r²SCAN+D3(BJ) predicts that ordered ZnS$_{0.4}$Te$_{0.6}$ (R3m) has a calculated E$_{gap}$ of 0.81 eV.
HSE06 hybrid DFT gives Cu$_2$GeMgTe$_4$ (I$\bar{4}$2m) a calculated E$_{gap}$ of 0.99 eV.
SCAN+rVV10 predicts that CrTa$_2$V$_3$ (R$\bar{3}$m) has a calculated E$_{gap}$ of 0.00 eV.
HSE06 hybrid DFT predicts that Y2FeZnC (P4/mmm) (+2.4% uniaxial strain along [110]) has a calculated E$_{gap}$ of 0.00 eV.
HSE06 hybrid DFT gives NV$_2$Zn (R$\bar{3}$m) a calculated E$_{gap}$ of 0.00 eV.
r2SCAN meta-GGA gives Al$_2$Ni (Pnnm) (using the NiSi$_2$ cell parameters) a calculated E$_{gap}$ of 0.00 eV.
r²SCAN-L gives CaLu$_3$ (P$\bar{6}$m2) a calculated E$_{gap}$ of 0.00 eV.
HSE06 hybrid DFT predicts that GeIrSr$_2$ (R3m) has a calculated E$_{gap}$ of 0.00 eV.
HSE06+D3(BJ) predicts that ordered HfSe$_{1.5}$Te$_{0.5}$ (P3m1) (ε = -2.25% along [1$\bar{1}$00], all other strain components zero) has a calculated E$_{gap}$ of 0.00 eV.
r2SCAN meta-GGA predicts that O$_8$Pt$_4$Sr (R$\bar{3}$m) has a calculated E$_{gap}$ of 0.00 eV.
HSE06 hybrid DFT predicts that NiTiZr$_2$ (P4/mmm) has a calculated E$_{gap}$ of 0.00 eV.
HSE06 hybrid DFT predicts that ordered Ca$_2$Sb$_{0.5}$As$_{0.5}$ (P4/mmm) has a calculated E$_{gap}$ of 0.00 eV.
HSE03 predicts that VTiSi (I4/mmm) has a calculated E$_{gap}$ of 0.00 eV.
r2SCAN meta-GGA predicts that SrGeP2O8 (C2/m) (+1% uniaxial strain along [010], other dimensions held) has a calculated E$_{gap}$ of 5.14 eV.
GGA-PBEsol gives Mg2Pd2Zn (Immm) a calculated E$_{gap}$ of 0.00 eV.
LAK predicts that HfZrGe2 (Pm) has a calculated E$_{gap}$ of 0.00 eV.